Ga(OH)2Cl [P21/c] / r²SCAN / theoretical density: 3.38 g/cc / signed distance to the hull of all other phases (positive above): 20 meV per atom / atomisation energy per atom: 3.82 eV atom⁻¹
orthorhombic TaAlGe [Cmcm] / PBEsol / theoretical density: 9.68 g/cc / signed distance to the hull of all other phases (positive above): 138 meV per atom / DOS at the Fermi level: 0.28 per eV per atom
LiBaLaWO6 [Pc] / HSE06 / formation enthalpy: -2.79 eV atom⁻¹
Ag7MnTiV7O8F32 [P1] / r²SCAN / bulk modulus K: 36 GPa
TaFeAl [Imma] / r²SCAN / vF (rms): 2.09 10⁵ m/s / plasma frequency along the a axis: 1.79 eV / plasma frequency along the b axis: 1.78 eV / unscreened plasma frequency along c: 2.07 eV
trigonal Sr2CdS3 [P-3m1], (01-12) surface / r²SCAN+rVV10 / specific surface energy: 0.52 J/m2
PmCdF5 [P-1], interstitial H / the study of a defect in HSE06 (with r²SCAN+rVV10's lattice and size correction) (remark: 4f levels left out) / EC − ED of interstitial hydrogen (HSE06): 0.78 eV / acceptor transition level of the defect above the valence band maximum (HSE06): 5.37 eV / deepest defect level from the nearest band edge (HSE06): 0.78 eV / HSE06 ΔE_form(H_i, q = +1) at the top of the valence band with the chemical potential taken from H2 gas: -3.24 eV
trigonal K7La5H2O10 [P-3m1], (01-18) surface / r²SCAN / specific surface energy: 0.44 J/m2
NaNiBi [Pnma] / r²SCAN / shear elastic modulus: 17 GPa / Young modulus: 46 GPa
monoclinic LiMgCd3InO6 [C2/c] / r²SCAN / average volume per atom: 11.7 Å3/atom
Nd3Os4Ge13 [Pm-3n] / the free ion's multiplets / effective paramagnetic moment μ_eff of the isolated f-electron ion at 300 K: 3.7 μB
CdInF3 [Pnma], (001) surface / r²SCAN+rVV10 / specific surface energy: 0.52 J/m2
monoclinic AgNiO2 [C2/m] / r²SCAN / bulk modulus K: 96 GPa
AgRhTe4 [Cmcm] / r²SCAN+rVV10 / magnetization M: 0.00 μB/atom
monoclinic PdIrO4 [P2/m], (10-1) surface, slab: large / BEEF-vdW, on RPBE's structures / OH adsorption energy (BEEF-vdW): 0.95 eV
orthorhombic CsSc12Hf8B4S18 [Pmm2] / PBEsol / theoretical density: 5.84 g/cc / signed distance to the hull of all other phases (positive above): 52 meV per atom / DOS at the Fermi level: 0.42 per eV per atom